Simulation summary

Task: estimate the r2SCAN result for Co4W2SiGe3 [Amm2] (remark: doubtful: the cell and its end members may not have kept one structure).
Answer: enthalpy of mixing ΔH$_{mix}$ from the I4/mmm end members Co$_2$WSi$_2$ and Co$_2$WGe$_2$ -2.960 meV per atom